First-principles data

Task: estimate the MACE-MPA-0 (machine-learned potential) result for Mo substituting for Al (13-fold site) in Fe3Al2Si3 (space group P-1) (1 in 8).
Answer: substitutional energy 1.41 eV

Q: What does optB86b-vdW give for a neutral Rh vacancy in RhPdCuAl (space group F-43m) (32-atom cell, from the pure elements) (remark: doubtful: it includes the strain energy of another functional's geometry)?
A: The E_form is 1.44 eV.

Q: What does GGA-PBEsol give for a neutral N vacancy in Y2SnN (space group R-3m) (28-atom cell, from the pure elements)?
A: The E_form is 4.59 eV.

Task: estimate the rev-vdW-DF2 result for Ge₂TeSSe₂ (space group P2₁, monoclinic) (remark: doubtful: the cell and its end members may not have kept one structure).
Answer: GeSSe–GeTeSe mixing energy (P21/c endmembers as reference) 11.31 meV atom⁻¹

Q: What does MS-PBEl give for neutral V_{Al} in CuAlF₆ (space group R3̄, rhombohedral) (32-atom cell)?
A: The net spin magnetisation per cell is 5 μ_B and the largest local magnetic moment (spin contribution) is 1.210 μ_B.

Task: estimate the rSCAN result for a (0001) slab of C40 CrSi₂ (8.4 Å film).
Answer: work function 4.26 eV
In experiments on CrSi2 (P6222), the work function is 3.9 eV (approximate mid-value of reported values).

Q: What does r2SCAN+SOC give for F substituting for N in Nb2WCN2 (space group P-6m2) (1 in 8)?
A: The substitutional energy is 1.69 eV.

Q: What does r²SCAN give for La3ScLu4S12 (space group Pm)?
A: The electron effective mass is 2.71 m0.